{"formula": "(010)-oriented orthorhombic Ga₂Co surface", "sg": "#63", "case": "film thickness 12.6 Å", "xc": "hybrid DFT (HSE06)", "density of states N(E) averaged over approximately E_F ± 0.2 eV [states/eV per atom]": 0.209}